{"compound": "Nd2Ir7", "space_group": "R-3m", "method": "r2SCAN", "volume-specific absorption cross-section σ_abs/V of a small sphere in H₂O (400–700 nm) [μm²/μm³]": 11, "volume-specific absorption cross-section σ_abs/V of a small sphere in H₂O (700–1350 nm) [μm²/μm³]": 3.4}
{"compound": "MgTaMn4", "space_group": "F-43m", "method": "r2SCAN", "volume-specific absorption cross-section σ_abs/V of a small sphere in H₂O (400–700 nm) [μm²/μm³]": 13, "volume-specific absorption cross-section σ_abs/V of a small sphere in H₂O (700–1350 nm) [μm²/μm³]": 3.3}
{"compound": "ScHf2As3", "space_group": "C2/m", "method": "r2SCAN", "volume-specific absorption cross-section σ_abs/V of a small sphere in H₂O (400–700 nm) [μm²/μm³]": 13, "volume-specific absorption cross-section σ_abs/V of a small sphere in H₂O (700–1350 nm) [μm²/μm³]": 9.0}
{"compound": "LaAl2C2", "space_group": "P-3m1", "method": "r2SCAN", "volume-specific absorption cross-section σ_abs/V of a small sphere in H₂O (400–700 nm) [μm²/μm³]": 14, "volume-specific absorption cross-section σ_abs/V of a small sphere in H₂O (700–1350 nm) [μm²/μm³]": 15}
{"compound": "D03 triiron aluminide", "method": "r2SCAN", "volume-specific absorption cross-section σ_abs/V of a small sphere in H₂O (400–700 nm) [μm²/μm³]": 17, "volume-specific absorption cross-section σ_abs/V of a small sphere in H₂O (700–1350 nm) [μm²/μm³]": 6.6}
{"compound": "Sc2MnZnC", "space_group": "P4/mmm", "method": "r2SCAN", "volume-specific absorption cross-section σ_abs/V of a small sphere in H₂O (400–700 nm) [μm²/μm³]": 17, "volume-specific absorption cross-section σ_abs/V of a small sphere in H₂O (700–1350 nm) [μm²/μm³]": 6.0}
{"compound": "CaMgNi4", "space_group": "F-43m", "method": "r2SCAN", "volume-specific absorption cross-section σ_abs/V of a small sphere in H₂O (400–700 nm) [μm²/μm³]": 24, "volume-specific absorption cross-section σ_abs/V of a small sphere in H₂O (700–1350 nm) [μm²/μm³]": 4.4}
{"compound": "Y2IrZn", "space_group": "P21/m", "method": "r2SCAN", "volume-specific absorption cross-section σ_abs/V of a small sphere in H₂O (400–700 nm) [μm²/μm³]": 20, "volume-specific absorption cross-section σ_abs/V of a small sphere in H₂O (700–1350 nm) [μm²/μm³]": 6.1}
{"compound": "Fe4Rh", "space_group": "C2/m", "method": "r2SCAN", "volume-specific absorption cross-section σ_abs/V of a small sphere in H₂O (400–700 nm) [μm²/μm³]": 14, "volume-specific absorption cross-section σ_abs/V of a small sphere in H₂O (700–1350 nm) [μm²/μm³]": 4.7}
{"compound": "TaS2 (tantalum disulfide)", "space_group": "R-3m", "method": "r2SCAN+rVV10", "volume-specific absorption cross-section σ_abs/V of a small sphere in H₂O (400–700 nm) [μm²/μm³]": 26, "volume-specific absorption cross-section σ_abs/V of a small sphere in H₂O (700–1350 nm) [μm²/μm³]": 7.4}
{"compound": "Zr2Ta3Mo", "space_group": "R-3m", "method": "r2SCAN", "volume-specific absorption cross-section σ_abs/V of a small sphere in H₂O (400–700 nm) [μm²/μm³]": 10, "volume-specific absorption cross-section σ_abs/V of a small sphere in H₂O (700–1350 nm) [μm²/μm³]": 4.5}
{"compound": "TaW4Mo", "space_group": "P21/m", "method": "r2SCAN", "volume-specific absorption cross-section σ_abs/V of a small sphere in H₂O (400–700 nm) [μm²/μm³]": 11, "volume-specific absorption cross-section σ_abs/V of a small sphere in H₂O (700–1350 nm) [μm²/μm³]": 4.3}
{"compound": "YIrAl4Si2", "space_group": "P4/mmm", "method": "r2SCAN", "volume-specific absorption cross-section σ_abs/V of a small sphere in H₂O (400–700 nm) [μm²/μm³]": 14, "volume-specific absorption cross-section σ_abs/V of a small sphere in H₂O (700–1350 nm) [μm²/μm³]": 4.8}
{"compound": "NaZn13", "space_group": "Fm-3c", "method": "r2SCAN", "volume-specific absorption cross-section σ_abs/V of a small sphere in H₂O (400–700 nm) [μm²/μm³]": 7.5, "volume-specific absorption cross-section σ_abs/V of a small sphere in H₂O (700–1350 nm) [μm²/μm³]": 2.0}
{"compound": "CuAu6", "space_group": "P4/mmm", "method": "r2SCAN", "volume-specific absorption cross-section σ_abs/V of a small sphere in H₂O (400–700 nm) [μm²/μm³]": 27, "volume-specific absorption cross-section σ_abs/V of a small sphere in H₂O (700–1350 nm) [μm²/μm³]": 2.8}
{"compound": "LaTiIr2Zn", "space_group": "I-4m2", "method": "r2SCAN", "volume-specific absorption cross-section σ_abs/V of a small sphere in H₂O (400–700 nm) [μm²/μm³]": 11, "volume-specific absorption cross-section σ_abs/V of a small sphere in H₂O (700–1350 nm) [μm²/μm³]": 5.0}
{"compound": "LiSrPdP2", "space_group": "I-4m2", "method": "r2SCAN", "volume-specific absorption cross-section σ_abs/V of a small sphere in H₂O (400–700 nm) [μm²/μm³]": 14, "volume-specific absorption cross-section σ_abs/V of a small sphere in H₂O (700–1350 nm) [μm²/μm³]": 15}
{"compound": "Mg2RhAu6", "space_group": "C2/m", "method": "r2SCAN", "volume-specific absorption cross-section σ_abs/V of a small sphere in H₂O (400–700 nm) [μm²/μm³]": 20, "volume-specific absorption cross-section σ_abs/V of a small sphere in H₂O (700–1350 nm) [μm²/μm³]": 4.9}
{"compound": "Mg3Rh5Si2", "space_group": "P4/mbm", "method": "r2SCAN", "volume-specific absorption cross-section σ_abs/V of a small sphere in H₂O (400–700 nm) [μm²/μm³]": 22, "volume-specific absorption cross-section σ_abs/V of a small sphere in H₂O (700–1350 nm) [μm²/μm³]": 5.9}
{"compound": "LaYGa6", "space_group": "P4/mmm", "method": "r2SCAN", "volume-specific absorption cross-section σ_abs/V of a small sphere in H₂O (400–700 nm) [μm²/μm³]": 10, "volume-specific absorption cross-section σ_abs/V of a small sphere in H₂O (700–1350 nm) [μm²/μm³]": 3.4}
{"compound": "Cu10GaAl6", "space_group": "P-31m", "method": "r2SCAN", "volume-specific absorption cross-section σ_abs/V of a small sphere in H₂O (400–700 nm) [μm²/μm³]": 12, "volume-specific absorption cross-section σ_abs/V of a small sphere in H₂O (700–1350 nm) [μm²/μm³]": 4.4}
{"compound": "Au2InGa2", "space_group": "P21/m", "method": "r2SCAN", "volume-specific absorption cross-section σ_abs/V of a small sphere in H₂O (400–700 nm) [μm²/μm³]": 11, "volume-specific absorption cross-section σ_abs/V of a small sphere in H₂O (700–1350 nm) [μm²/μm³]": 2.8}
{"compound": "SrLa2Pt", "space_group": "R-3m", "method": "r2SCAN", "volume-specific absorption cross-section σ_abs/V of a small sphere in H₂O (400–700 nm) [μm²/μm³]": 43, "volume-specific absorption cross-section σ_abs/V of a small sphere in H₂O (700–1350 nm) [μm²/μm³]": 6.6}
{"compound": "MoCo5", "space_group": "P-62m", "method": "r2SCAN", "volume-specific absorption cross-section σ_abs/V of a small sphere in H₂O (400–700 nm) [μm²/μm³]": 7.6, "volume-specific absorption cross-section σ_abs/V of a small sphere in H₂O (700–1350 nm) [μm²/μm³]": 3.3}